DFT results

PBEsol on HSE06 geometries run on monoclinic hafnia, defect pair of a calcium-on-hafnium substitution and a zirconium-on-hafnium substitution, charge -1, spin 1/2, about C1 symmetry, nucleus: Hf with 7 O at 2.03 to 2.34 Å, 2.04 Å from the atom with the most spin (remark: this charge is never the stable one; the isotropic part lacks core polarization) finished: ¹⁷⁷Hf Fermi contact hyperfine interaction = -18.0 MHz, dipolar ¹⁷⁷Hf hyperfine coupling constant T (A∥ = a_iso + 2T) = -0.91 MHz